Computed values

amorphous Ta2O5, reaction Ta-O + HBr → Ta-Br + H-O of one molecule with one Ta-O bond, at one 1.89 Å bond picked for a low transition state, with the attacked Ta bonded to 5 O, and the leaving O to 2 Ta at an angle of 160° to the bond / r²SCAN+rVV10 (remark: this method missed its lab check on reaction energies; a learned potential made the glass; the search is unsure in glasses with a metal; the molecule splits at another bond first; the attacked bond doesn't fully break) / ΔG of reaction at 25 °C, 1 bar per gas: 0.79 eV / ΔG of reaction at 400 °C, 1 bar per gas: 1.39 eV / ΔG of reaction at 900 °C, 1 bar per gas: 2.17 eV
non-crystalline Y$_{2}$O$_{3}$, reaction Y-O + NH3 → Y-NH2 + H-O of one molecule with one Y-O bond, for one 2.21 Å Y–O linkage taken as typical, its attacked Y having 6 bonds to O and its outgoing O bridging 4 Y at 94°, 106° and 132° to the linkage / r²SCAN+rVV10 (remark: this method missed its lab check on reaction energies; a learned potential made the glass; other bonds change too; the search is unsure in glasses with a metal; the attacked bond doesn't fully break; includes a lasting rearrangement of the glass) / ΔG of reaction at 25 °C, 1 bar per gas: 1.97 eV / ΔG of reaction at 400 °C, 1 bar per gas: 2.62 eV / ΔG of reaction at 900 °C, 1 bar per gas: 3.44 eV
densified amorphous SiO2, reaction Si-O + HCl → Si-Cl + H-O of one molecule with one Si-O bond, at one 1.62 Å bond picked as typical, with the attacked Si bonded to 4 O, and the leaving O to 2 Si at an angle of 137° to the bond / r²SCAN+rVV10 (remark: this method missed its lab check on reaction energies; the glass is a bond-switching model) / ΔG of reaction at 25 °C, 1 bar per gas: 2.50 eV / ΔG of reaction at 400 °C, 1 bar per gas: 3.09 eV / ΔG of reaction at 900 °C, 1 bar per gas: 3.83 eV
organosilica glass (SiCOH) with equimolar CH3 and Si (model composition Si$_{22}$C$_{22}$O$_{33}$H$_{66}$), reaction Si-CH3 + H2S → Si-SH + CH4 of one molecule with one Si-CH3 bond, at a typical Si–C linkage of 1.85 Å, target Si bonded to 3 O and 1 C, leaving C to 3 H and 1 Si, with Si–C–X angles of 110°, 111° and 112° / r²SCAN+rVV10 (remark: this method missed its lab check on reaction energies; the glass is a bond-switching model) / reaction free energy (25 °C, 1 bar of each gas, by-product in the gas phase): -0.61 eV / reaction free energy (400 °C, 1 bar of each gas, by-product in the gas phase): -0.56 eV / reaction free energy (900 °C, 1 bar of each gas, by-product in the gas phase): -0.49 eV
non-crystalline MgSiO$_{3}$, reaction Si-O + HCl → Si-Cl + H-O of one molecule with one Si-O bond, one representative site: d(Si–O) = 1.62 Å, attacked Si neighbors 4 O, leaving O neighbors 1 Si + 2 Mg, ∠Si–O–X = 97°, 129° from this bond / r²SCAN+rVV10 (remark: this method missed its lab check on reaction energies; a learned potential made the glass; other bonds change too; the search is unsure in glasses with a metal; the molecule splits at another bond first) / ΔG of reaction at 25 °C, 1 bar per gas: 2.87 eV / ΔG of reaction at 400 °C, 1 bar per gas: 3.48 eV / ΔG of reaction at 900 °C, 1 bar per gas: 4.28 eV
amorphous silicon nitride with excess silicon and 13 at.% incorporated H (SiN:H, simulated as Si$_{52}$N$_{56}$H$_{16}$), reaction Si-Si + H2 → Si-H + H-Si of one molecule with one Si-Si bond, single site chosen for a low-energy TS: bond length 2.26 Å, Si under attack bound to 3 N and 1 Si, departing Si bound to 3 N and 1 Si with angles of 96°, 109° and 122° to that bond / r²SCAN+rVV10 (remark: this method missed its lab check on reaction energies; the glass is a bond-switching model) / ΔG of reaction at 25 °C, 1 bar per gas: 0.35 eV / ΔG of reaction at 400 °C, 1 bar per gas: 0.86 eV / ΔG of reaction at 900 °C, 1 bar per gas: 1.54 eV
amorphous Si$_{40}$O$_{40}$N$_{18}$C$_{10}$H$_{14}$ cell representing SiOCN with 11 at.% H, reaction Si-N + H2S → Si-SH + H-N of one molecule with one Si-N bond, for cleavage of one representative 1.74 Å bond between the attacked Si, bound to 3 O and 1 N, and the leaving N, bridging 1 H and 2 Si at 107° and 139° to the bond / r²SCAN+rVV10 (remark: this method missed its lab check on reaction energies; the glass is a bond-switching model; the attacked bond doesn't fully break) / ΔG of reaction at 25 °C, 1 bar per gas: 2.10 eV / ΔG of reaction at 400 °C, 1 bar per gas: 2.73 eV / ΔG of reaction at 900 °C, 1 bar per gas: 3.53 eV
boron-doped amorphous silica (4 B per 15 Si, Si$_{30}$B$_{8}$O$_{72}$ supercell), reaction Si-O + HCl → Si-Cl + H-O of one molecule with one Si-O bond, single reaction site chosen for low E$_{product}$, 1.63 Å bond, first shell of attacked Si: 4 O, of leaving O: 1 B and 1 Si, θ(Si–O–B) = 137° / r²SCAN+rVV10 (remark: this method missed its lab check on reaction energies; the glass is a bond-switching model) / ΔG of reaction at 25 °C, 1 bar per gas: 0.23 eV / ΔG of reaction at 400 °C, 1 bar per gas: 0.82 eV / ΔG of reaction at 900 °C, 1 bar per gas: 1.58 eV